{"formula": "Co5V2Ta", "sg": "I4/mmm", "xc": "TM", "remark": "doubtful: it includes the strain energy of another functional's geometry", "E_f [eV per atom]": -0.15}
{"formula": "PdSrP", "sg": "P213", "case": "(001) facet, 12.7 Å thick film", "xc": "r²SCAN", "nearest-neighbor distance averaged over all atoms [Å]": 2.556, "film thickness t from the outermost nuclear positions [Å]": 11.80, "shortest interatomic contact [Å]": 2.257}
{"formula": "Al3As2Sb", "sg": "P63mc", "case": "(10-10) facet, 7.1 Å thick film", "xc": "HSE12s", "computed E_gap [eV]": 1.53}
{"formula": "Zn2SrK2S4", "sg": "C2/m", "case": "Sb on the S site (3-fold site), on 1 of 24 sublattice sites", "xc": "DFT-LDA", "net spin magnetisation per cell [Bohr magnetons]": 1, "maximum local spin moment [Bohr magnetons]": 0.517}
{"formula": "Zn2HgS2Se", "sg": "P3m1", "case": "(11-20) facet, 7.9 Å thick film", "xc": "SCAN+rVV10", "VBM depth below vacuum [eV]": 6.06}
{"formula": "Al2Zn2Sr", "case": "(100)-oriented film, ~8 Å thick, indexed on the ordered crystal's axes, outermost Al replaced by In", "xc": "r²SCAN", "workfunction [eV]": 3.89}
{"formula": "Sn6Ru5Fe", "sg": "C2/m", "xc": "GGA-PBEsol", "E_f [eV per atom]": -0.04}
{"formula": "PtYCa2Sr", "sg": "P2/m", "case": "Ba on the Sr site, on 1 of 6 sublattice sites", "xc": "HSE", "ΔE_sub [eV]": -0.02}
{"formula": "ZnSc3O", "sg": "Pm-3m", "xc": "GGA-PBEsol", "bulk modulus B0 [GPa]": 110}
{"formula": "B19′ TiNi", "case": "(001) facet, 4.6 Å thick film", "xc": "rMS-RPBEl", "electronic density of states near the Fermi level (within about 0.2 eV) [states/eV per atom]": 0.744}
{"formula": "TiFeP", "sg": "P-62m", "xc": "r²SCAN", "volume per atom [Å^3/atom]": 12.0}
{"formula": "Sn2La6NO", "sg": "Fm-3m", "case": "As on the N site, on 1 of 4 sublattice sites", "xc": "rVV10", "electronic density of states near the Fermi level (within about 0.4 eV) [states/eV per atom]": 0.845}